First-principles data

When β-Al0.75Ga1.25O3/β-Al1.25In0.25Ga0.5O3 on β-Ga2O3(001) is calculated with a dielectric-dependent hybrid with spin–orbit coupling (remark: this method failed a lab check: barrier for holes), the hole barrier from the first layer into the second is 0.194 eV.
We ran a dielectric-dependent hybrid with spin–orbit coupling on the junction between PbSnO3 and BaTiO3 grown on PbSnO3(001) and found that its hole barrier from the first layer into the second is 0.266 eV, its calculated first layer's gap is 3.003 eV and its calculated second layer's gap is 3.064 eV.
We ran HSE06 with spin–orbit coupling on the junction between ZnSeTe (Te content 25%) and In0.5625Ga0.4375As0.375P0.625 grown on Ge(110) and found that its hole barrier from the first layer into the second is -0.331 eV, its calculated first layer's gap is 1.953 eV and its calculated second layer's gap is 1.382 eV.
We ran a dielectric-dependent hybrid with spin–orbit coupling on La0.5Y0.5ScO3/LaGaO3 on LaGaO3(001) and found that its hole barrier from the first layer into the second is 0.117 eV, its calculated first layer's gap is 6.369 eV and its calculated second layer's gap is 5.822 eV.
When the junction between LaAl0.25Y0.75O3 and BaSnO3 grown on LaAl0.25Y0.75O3(001) is calculated with a dielectric-dependent hybrid with spin–orbit coupling, the hole barrier from the first layer into the second is 0.434 eV, the calculated first layer's gap is 6.581 eV and the calculated second layer's gap is 3.034 eV.
We ran a dielectric-dependent hybrid with spin–orbit coupling on the junction between AgTaO3 and BaSn0.25Ge0.75O3 grown on BaSn0.25Ge0.75O3(001) and found that its hole barrier from the first layer into the second is 0.313 eV, its calculated first layer's gap is 3.252 eV and its calculated second layer's gap is 1.436 eV.
When Cd0.875Mg0.125Se/GaAs0.1875Sb0.8125 on Cd0.875Mg0.125Se(110) is calculated with HSE06 with spin–orbit coupling, the hole barrier from the first layer into the second is -1.531 eV, the calculated first layer's gap is 1.616 eV and the calculated second layer's gap is 0.357 eV.
When the junction between La0.5Bi0.5Sc0.5In0.5O3 and KNbO3 grown on PbHf0.75Sn0.25O3(001) is calculated with a dielectric-dependent hybrid with spin–orbit coupling, the hole barrier from the first layer into the second is 0.384 eV, the calculated first layer's gap is 4.017 eV and the calculated second layer's gap is 2.694 eV.